Simulation summary

Mg3CdO4 in P-6m2, no. 187 by SevenNet-0 (machine-learned potential) → VRH shear modulus G 38.22 GPa, aggregate Young's modulus Y (VRH) 103.1 GPa, C11 153.2 GPa, C12 113.7 GPa, C13 78.79 GPa, C33 176.5 GPa
Ga4PAs2Sb in I-4, no. 82 by GFN1-xTB (tight binding) → lowest zone-center optical phonon frequency (negative if imaginary) 55.39 cm^-1
SiGe3S4Se4 in Imm2, no. 44 by r2SCAN+D3(BJ) → volume 26 A^3/atom
CaZn3O4 in P-43m by rigid-ion Morse (force field) → volume 13 A^3/atom
InRhPdZn in F-43m by r2SCAN+rVV10 → formation energy -0.5 eV atom⁻¹
La2RhTe in R-3m by PBEsol+SOC → D(E) averaged from about 0.2 eV below to about 0.2 eV above EF 0.626 states/eV per atom
Ru8Ga in I4/mmm, no. 139 by HSE06 → volume 13 A^3/atom
MoZr3Nb2N6 in P-6m2, no. 187 by PET-MAD-S 1.6 (machine-learned potential) → formation energy -1.5 eV atom⁻¹
CaMgSn2O6 in R3, no. 146 by HSEsol → calculated VBM–CBM gap 4.4 eV
HgTl2PbBr4 in C2/m, no. 12 by PET-OMat-S (machine-learned potential) → K0 10 GPa
MgScTa in P3m1 by optPBE-vdW → formation energy 0.2 eV atom⁻¹
HgAlSF in P3m1, no. 156 by DD-RSH-CAM → calculated VBM–CBM gap 2.1 eV
Ba2Zr2AsP in Imma, no. 74 by PBEsol (remark: without LO-TO splitting) → maximum zone-center phonon frequency (no LO-TO splitting) 277 cm^-1
C15 CaRh2 by r2SCAN → formation energy -0.4 eV atom⁻¹
Sn5Pb3Si2 in Cm by HSE06 → calculated VBM–CBM gap 0.0 eV
FrCdCl3 in P6_3/mmc, no. 194 by r2SCAN-L → volume 31 A^3/atom